| compound | symmetry | theory | remark | elastic constant C11 [GPa] | elastic constant C12 [GPa] | elastic constant C13 [GPa] | elastic constant C33 [GPa] | elastic constant C44 [GPa] | elastic constant C66 [GPa] |
|---|---|---|---|---|---|---|---|---|---|
| Mg$_7$Si$_4$O$_{14}$(OH)$_2$ | C2, monoclinic | vdW-DF2 | in the model cell's axes, which needn't be the real crystal's | 233 | 55.8 | 74.0 | 261 | 80.1 | 77.7 |
| KCN | Pmmn, orthorhombic | BLYP | from a calculation that gave no moduli; in the model cell's axes, which needn't be the real crystal's | 24.0 | 4.4 | 14.0 | 34.1 | 0.4 | 5.0 |
| Cs2KMnF6 | Fm-3m | r²SCANh | in the listed cell's axes, as a mean over any domains of the calculated I4/mmm structure | 73.2 | 22.2 | 22.2 | 73.2 | 15.4 | 15.4 |
| NbSe$_3$ | P2$_1$/m, monoclinic | RPBE | it relaxed far from the starting structure; from a calculation that gave no moduli | 2.0 | 1.6 | 5.1 | 39.4 | 21.2 | 2.5 |